| Compound | Space group | Method | Bulk modulus [GPa] |
|---|---|---|---|
| YSc2H3I6 | Cm | HSE06+D3(BJ) | 34 |
| MgIn2SeSTe2 | P1 | GGA-PBEsol | 27 |
| Sr2IrO3 | Immm | GGA-PBEsol | 122 |
| orthorhombic Al₂CoRu | Cmmm | PET-OMat-S (machine-learned potential) | 180 |
| monoclinic Pb₈AgCuAu₂Ni₄ | C2/m | GGA-PBEsol | 84 |
| orthorhombic VTi₂Si₂Ge | Cmmm | GGA-PBEsol | 148 |
| tetragonal ScLa₄ | I4/mmm | PET-OMat-S (machine-learned potential) | 25 |
| orthorhombic Ni₃CN | Cmcm | SevenNet-0 (machine-learned potential) | 257 |